Within HSE06, a (001)-oriented film of NbRhPt₃ (~8 Å thick ({110} of the parent tetragonal lattice), outermost Nb replaced by V) is found to have a mean density of states in a window of roughly ±0.2 eV centred on E_F of 0.568 states/eV per atom.